DFT results

BiSbP2O10 (space group P-1) by MACE-MPA-0 (machine-learned potential) -> G_VRH 38.18 GPa, E_VRH 95.46 GPa, maximum phonon frequency at Γ (simulation cell) 976.9 cm-1
Ge4SSe3 (space group Pm) by LDA -> G_VRH 26.99 GPa, E_VRH 67.10 GPa, polycrystalline Poisson's ratio ν (Hill average) 0.243
HfTi2Nb3CN5 (space group Cm) by MACE-MPA-0 (machine-learned potential) -> G_VRH 119.4 GPa, E_VRH 310.8 GPa, maximum phonon frequency at Γ (simulation cell) 592.9 cm-1
Ba2ZnTeO6 (space group Fm-3m) by PBEsol+U -> G_VRH 58.52 GPa, E_VRH 152.8 GPa, second-order elastic constant C11 165.5 GPa, second-order elastic constant C12 113.7 GPa, second-order elastic constant C44 100.0 GPa, polycrystalline Poisson's ratio ν (Hill average) 0.305
In3PSbAs (space group Pmm2) by SevenNet-l3i5 (machine-learned potential) -> G_VRH 20.94 GPa, E_VRH 54.36 GPa, maximum phonon frequency at Γ (simulation cell) 302.3 cm-1, ΔH_mix relative to In3PAs2 (Pmm2) and In3PSb2 (Pmm2) -2.843 meV per atom, polycrystalline Poisson's ratio ν (Hill average) 0.298, empirically estimated Vickers hardness 3.162 GPa
SrTa3C6 (space group R3m) by PET-MAD-S 1.6 (machine-learned potential) -> G_VRH 37.90 GPa, E_VRH 106.0 GPa, second-order elastic constant C11 292.6 GPa, second-order elastic constant C12 149.8 GPa, second-order elastic constant C13 126.1 GPa, second-order elastic constant C33 214.3 GPa
Ga4As3P (space group P-43m) by PBE+D3 -> G_VRH 44.68 GPa, E_VRH 111.3 GPa, ΔH_mix relative to GaAs (F-43m) and GaP (F-43m) 5.644 meV per atom, polycrystalline Poisson's ratio ν (Hill average) 0.246, empirically estimated Vickers hardness 6.747 GPa, vL (polycrystal) 5.228 km/s
GeSb2Se4 (space group R3m) by LDA -> G_VRH 31.95 GPa, E_VRH 78.70 GPa, second-order elastic constant C11 105.3 GPa, second-order elastic constant C12 28.84 GPa, second-order elastic constant C13 30.98 GPa, second-order elastic constant C33 61.25 GPa
Nb2OC (space group Imm2) by SevenNet-0 (machine-learned potential) -> G_VRH 85.31 GPa, E_VRH 230.1 GPa
YbZrSi2 (space group Amm2) by GGA-PBE -> G_VRH 62.31 GPa, E_VRH 152.3 GPa, polycrystalline Poisson's ratio ν (Hill average) 0.222, vL (polycrystal) 5.108 km/s, isotropic aggregate VS 3.053 km/s, θD^el 371.2 K
Al2InGaP4 (space group Pm) by PET-MAD-S 1.6 (machine-learned potential) -> G_VRH 42.21 GPa, E_VRH 106.9 GPa, ΔH_mix relative to In3GaP4 (Pm) and Al3GaP4 (Pm) 10.99 meV per atom, polycrystalline Poisson's ratio ν (Hill average) 0.266, empirically estimated Vickers hardness 6.373 GPa, vL (polycrystal) 6.181 km/s
Cd3HgSe4 (space group P-43m) by PET-OMat-S (machine-learned potential) -> G_VRH 14.59 GPa, E_VRH 39.38 GPa, ΔH_mix relative to HgSe (F-43m) and CdSe (F-43m) 3.589 meV per atom, polycrystalline Poisson's ratio ν (Hill average) 0.349, vL (polycrystal) 3.273 km/s, isotropic aggregate VS 1.575 km/s